{"compound": "ZrO2", "system": "(010) thin film, approx. thickness 8 Å, Sn instead of the outermost Zr", "method": "GGA-PBE", "mean nearest-neighbor separation [Å]": 2.027, "thickness d from the bottommost to the topmost atom [Å]": 7.011, "minimum distance d_min from a substitution site to any atom in the rest of the slab [Å]": 1.935}
{"compound": "PtNiAl2", "space_group": "I4/mmm", "method": "SevenNet-0 (machine-learned potential)", "volume [A^3/atom]": 13.4}
{"compound": "ThRhSi3(100) slab", "space_group": "#107", "system": "6.4 Å thin film", "method": "PET-MAD-S 1.6 (machine-learned potential)", "surface energy γ [J m-2]": 1.34}
{"compound": "ordered Sn0.25Si0.5Ge0.25O2", "space_group": "#47", "method": "LDA", "remark": "doubtful: it includes the strain energy of another functional's geometry", "excess enthalpy over a mechanical mixture of Pmmm SnSi3O8 and Pmmm SnGe3O8 [meV per atom]": 34.14}
{"compound": "LaNiSnH2(11-20) slab", "space_group": "#194", "system": "4.4 Å thin film", "method": "r²SCAN", "WF [eV]": 3.99}
{"compound": "Hf2ZrS4Se2", "space_group": "#12", "method": "PBE+D3(BJ)", "volume [A^3/atom]": 22.7}
{"compound": "BiSb3S4Br4", "space_group": "Pm", "method": "PBE+D3", "remark": "doubtful: it includes the strain energy of another functional's geometry", "formation energy from the elements [eV per atom]": -0.61}
{"compound": "hexagonal close-packed Tc(10-10) slab", "system": "9.4 Å thin film", "method": "PET-OMat-S (machine-learned potential)", "surface energy γ [J m-2]": 2.53}